Simulation summary

PET-MAD-S 1.6 (machine-learned potential) run on ordered YSc0.5In0.5N2 (P4mm), -2% biaxial strain in the (001) plane finished: atomic volume = 13.1 Å³ per atom
SevenNet-l3i5 (machine-learned potential) run on IrRuGe (P-62m) finished: atomic volume = 14.8 Å³ per atom
DFT (r2SCAN) run on Al2GaSbAs2 (P1) finished: atomic volume = 24.8 Å³ per atom
SevenNet-0 (machine-learned potential) run on Ag3AlGa2Se6 (C2) finished: atomic volume = 25.7 Å³ per atom
r2SCAN+SOC run on Hf2Ti4C3N (C2) finished: atomic volume = 12.9 Å³ per atom
PET-MAD-S 1.6 (machine-learned potential) run on Zr2BiSb (R3m), -2.25% uniaxial strain along [0001] finished: atomic volume = 25.8 Å³ per atom
r2SCAN+SOC run on BaWF6 (P312) finished: atomic volume = 19.3 Å³ per atom
DFT-PBEsol run on ordered GeS0.5Se0.25Te0.25 (Cm) finished: atomic volume = 21.9 Å³ per atom